Computed values

α-cristobalite SiO2(101) with 4.9 single silanols per nm², C atom (in C4H10AlO4; bonded to 3 H and Al) of the adsorbed product of the step O-AlMe(OiPr)* + O3 → O-AlMe(OCMe2-OOOH)* (earlier: AlMe2(OiPr) monomer binds at O-H and loses Me as CH4), coverage 0.61 per nm² | r²SCAN ΔSCF on r²SCAN+rVV10 geometries (remark: its lab check passed, but had no case like this; the product may have lower forms) | C 1s core ionization energy (relative to the vacuum level of the surface with no adsorbate, calibrated using one experimental peak): 288.92 eV
SiHCl$_3$/cubic TaN(100) adsorption system (bare surface, distorted), coverage 0.65 per nm², reacted: split into SiHCl2 (on Ta) and Cl (on Ta), 1 Si-Cl bond opened | r²SCAN+rVV10 (remark: this method missed its lab check; the thin slab distorts; the surface is metastable, as it has a lower form; other products may be lower) | energy of reactive adsorption from the gas phase, negative for exothermic adsorption: -3.64 eV
SiHCH3* → SiCH3* + H* on Ru(0001) | r²SCAN+rVV10//rev-vdW-DF2 (remark: the same calculation in rev-vdW-DF2 missed its lab check; a bond is so stretched that an adsorbate may be little more than its pieces) | E$_a$ from the adsorbed reactant: 0.18 eV
beta-Ga2O3 [C2/m], Ca on Ga's site, on the 4i site with 6 O neighbours at a mean 2.00 Å | DD-RSH-CAM (remark: a lower state may be missing; this method missed its lab check on levels) | zero-phonon line for electron capture in charge state 0: 3.82 eV | E$_{rel}$ (e⁻ capture at q = 0): 1.33 eV | mean phonon energy ħω for electron capture at q = 0: 56 meV | lower bound on the Huang–Rhys factor S for electron capture in charge state 0: 23.7 | classical energy barrier to non-radiative electron capture by the defect in charge state 0: 1.16 eV | vertical emission energy for radiative electron capture by the 0 state: 2.48 eV
gaseous MoO2ClI⁺, doublet, cation of: chloroiododioxomolybdenum | ωB97X-D3(BJ) | distance between the central Mo atom and a coordinating O atom: 1.649 Å | Mo–Cl separation: 2.203 Å | Mo–I separation: 2.729 Å | bond angle ∠(Cl–Mo–I): 116 deg | bond angle ∠(Cl–Mo–O): 113 deg | I-Mo-O bond angle (min.): 101 deg
AlN (wurtzite), In content 8.33% and Y content 8.33% of cation sites, fully relaxed, single Al$_{40}$In$_4$Y$_4$N$_{48}$ SQS | r2SCAN | piezoelectrically stiffened longitudinal sound velocity along the c axis: 9.43 km/s
SiH(OH)$_2$-NHSiH$_3$ + H$_3$O⁺ acid hydrolysis reaction in water (Si–N cleavage, silicon nitride cluster model), 1 M etchant, 3 more waters treated explicitly, associative channel | PBE0-D3(BJ)/SMD//B3LYP-D4 (remark: this method missed its lab check; the vibrations don't confirm a saddle) | ΔG$_{TS1}$ relative to the sum of the isolated reactants (Si–O bond making, T = 25 °C): 41.8 kJ/mol
an isolated pair of neutral Na and Sb atoms, lowest electronic state found, spin-unrestricted | scalar-relativistic ωB97M-V (remark: unlike r2SCAN's) | excess of α over β electrons at an interatomic distance of 1.6 Å: 0.00
a-InGaZnO (In:Ga:Zn = 10:1:1), O atom (neighbours In at 2.16 Å (which has 5 O), In at 2.18 Å (5 O), In at 2.29 Å (6 O), In at 2.32 Å (7 O)), pristine, quenched model 2, 1 eV broadening, energies calibrated against the measured ZnO peak | r²SCAN with a full core hole (remark: such values missed their lab check; a learned potential made the glass) | X-ray absorption onset E$_{onset}$ at the O K edge (0.25 Mb criterion): 531.66 eV | O K-edge absorption centroid position in the 528–548 eV window: 537.80 eV | E$_{peak}$ (O K-edge XAS, peak 1 of 2): 533.5 eV | O K-edge absorption peak energy (2nd of 2 peaks): 537.7 eV
filled skutterudite LaRu$_4$P$_{12}$, r2SCAN-optimized geometry | HSE06 + Boltzmann transport with a constant relaxation time (remark: the same calculation in r2SCAN missed its lab check on Hall coefficients for a constant mean free path) | ordinary R$_H$ (295 K, B → 0): 0.745 ×10⁻¹⁰ m³/C
a-InGaZnO (In:Ga:Zn = 5:1:6), In atom (neighbours O at 2.05, 2.11, 2.13 and 2.19 Å; nearest metal Zn at 2.73 Å; 2.05 Å from the defect) at an O vacancy (charge +1; the missing O was bonded to 2 In and 2 Zn; nearest metals Zn at 2.0 Å, In at 2.0 Å, In at 2.1 Å, Zn at 2.2 Å and Zn at 3.1 Å) | HSE06 on r²SCAN geometries (remark: not checked against measurements; a learned potential made the glass; it may ionize in a larger cell; this method's Ga and In couplings were 30 to 70% too small in two measured radicals; the isotropic part lacks core polarization; this form is never the stable one in HSE06) | ¹¹⁵In isotropic hyperfine coupling constant: 1511 MHz | ¹¹⁵In hyperfine interaction along the principal axis of weakest coupling: 1454 MHz | intermediate-magnitude principal value of the ¹¹⁵In hyperfine tensor: 1461 MHz | largest-magnitude principal value of the ¹¹⁵In hyperfine tensor: 1618 MHz
amorphous Si$_3$N$_4$ (NH$_2$: 4.3 nm⁻², NH: 4.3 nm⁻²), Cl atom (no bond to the surface; accepting 3 H bonds from N) of reacted HCl (split into Cl (with no bond to the surface) and H (on N)), 0.86 nm⁻² coverage | r²SCAN+rVV10 (remark: one small patch, and a learned potential made the glass; the surface is metastable, as it has a lower form; other products may be lower) | shortest accepted hydrogen-bond distance r(H···A) with N as donor: 2.10 Å | vertical position with respect to the top non-H surface atom prior to adsorption: 0.6 Å
polar orthorhombic (Pca21) HfO2 with Mg on 3.12% of the cation sites and compensating vacancies on 1.56% of the O sites, (001) film at -1% biaxial strain, one quasi-random Hf31MgO63 cell, uniform polarization reversal with oxygen crossing the cation planes, through Pbcm | PBEsol (remark: not checked against measurements) | ferroelectric switching energy barrier: 156.2 meV per formula unit | energy difference between the reversed and initial states at fixed dopant positions: -0.1 meV per formula unit | spontaneous polarisation along c, taken as half the switched charge: 66.0 μC/cm2
wurtzite ZnO [P63mc], Fe on Zn's site, in its lowest form at each charge | HSE06 (remark: not checked against measurements) | lowest principal value of the force dipole tensor at defect charge q = 0 (positive when it dilates the crystal): 0.8 eV | median of the three elastic dipole tensor eigenvalues for the defect with charge 0 (positive when the crystal tends to expand): 1.0 eV | largest eigenvalue of the defect force-dipole tensor at charge 0 (positive when the defect expands the lattice): 2.0 eV
the fcc Ir(111) / 6.9 N atoms per nm² / fcc Ir(111) junction, listed from the bottom up, close-packed rows parallel, the two leads aligned | r2SCAN (remark: an idealized interface) | mean Bader partial charge of N in the interlayer: -0.84 e | minimum N-Ir distance: 1.87 Å
B20 ruthenium monosilicide, Sb$_{\mathrm{Si}}$ center | DD-RSH-CAM (remark: a further charge may be stable; this method missed its lab check) | most positive thermodynamically stable charge state: 1 e | minimum stable charge q$_{min}$: 0.00 e